{"compound": "copper sesquioxide(010) surface", "space_group": "Fdd2", "system": "film thickness 5.9 Å", "method": "HISS", "CBM depth below vacuum [eV]": 6.51}
{"compound": "lanthanum rhodium germanide (LaRh4Ge2)", "space_group": "P4_2/mnm", "method": "rMS-RPBEl", "density of states within about 0.4 eV of the Fermi energy [states/eV per atom]": 0.657}
{"compound": "yttrium antimonide (Y2Sb)", "space_group": "P4/nmm", "system": "(100) slab, film thickness 11.0 Å", "method": "DFT-LDA", "work function [eV]": 3.53}
{"compound": "potassium sodium tin chloride (KNaSn2Cl6)", "space_group": "R3", "system": "neutral Na on the Sn site (3-fold site), cell size N_atoms = 30", "method": "DFT (r2SCAN)", "remark": "doubtful: the moment doesn't fit the electron count, so bands are partly filled on this k-mesh", "net spin magnetization integrated over the cell [Bohr magnetons]": 0.556, "max. atomic spin moment m_s [Bohr magnetons]": 0.151}
{"compound": "calcium manganese ruthenium silicide (CaMnRuSi2)", "space_group": "I-4m2", "system": "(100) slab, film thickness 6.0 Å", "method": "DFT (PBEsol)", "magnetic moment per atom [μB/atom]": 0.61}
{"compound": "MgSnZn2O4", "space_group": "Cm", "system": "(010) surface, 5.0 Å film", "method": "DFT (PBEsol)", "surface energy σ [J m-2]": 0.59}
{"compound": "Li2CaI4", "space_group": "C2/m", "method": "SevenNet-0 (machine-learned potential)", "wavenumber of the lowest-lying optical phonon at the Brillouin zone centre (negative if imaginary) [cm^-1]": 27.45}
{"compound": "yttrium rhodium platinum silicide (YRhPtSi2)", "space_group": "I-4m2", "system": "neutral vacancy on the Rh sublattice, relative to the pure elements, supercell of 25 atoms", "method": "PET-MAD-S 1.6 (machine-learned potential)", "formation energy [eV]": 1.97}
{"compound": "WPt6In intermetallic", "space_group": "P4/mmm", "system": "neutral vacancy on the W sublattice, cell size N_atoms = 32", "method": "DFT (r2SCAN)", "average outward displacement of the defect's nearest neighbors [Å]": 0.011, "maximum displacement of a host atom from its unrelaxed position [Å]": 0.067}
{"compound": "cobalt aluminum silicide (Co2AlSi)", "space_group": "P4/mmm", "method": "DFT-LDA", "remark": "doubtful: it includes the strain energy of another functional's geometry", "formation energy from the elements [eV/atom]": -0.69}
{"compound": "Ca3BPO3", "space_group": "P6_3/mmc", "system": "B-site Ge, 1 of 6 replaced", "method": "r²SCAN+rVV10", "substitutional energy [eV]": 4.52}
{"compound": "GaAl7N7As", "space_group": "Pm", "system": "neutral Al interstitial, 32-atom cell, from the pure elements", "method": "hybrid DFT (HSE06)", "remark": "doubtful: it includes the strain energy of another functional's geometry", "formation energy [eV]": 5.43}